crystal	space group	system	method	remark	E_surf (at mid-range chemical potentials) [J m⁻²]	E_surf (Si-poor limit) [J m⁻²]	E_surf (Si-rich limit) [J m⁻²]
Mo3Si (trimolybdenum silicide)	Pm-3n	(210) face, outer planes as cut: Mo4Si/Mo/Si/Mo at depths of 0.0/0.5/1.1/1.6 Å	rev-vdW-DF2	not checked against measurements	3.18	3.17	3.20